First-principles data

Q: What does HSE06 give for Zn substituting for B in h-BN (remark: this charge state isn't settled)?
A: The closest zinc–nitrogen distance, charge state +1 is 1.92 Å, the displacement of Zn from the lattice site in charge state +1 is 1.25 Å, the closest zinc–nitrogen distance, charge state 0 is 1.85 Å, the displacement of Zn from the lattice site in charge state 0 is 1.15 Å, the closest zinc–nitrogen distance, charge state -1 is 1.83 Å and the displacement of Zn from the lattice site in charge state -1 is 1.09 Å.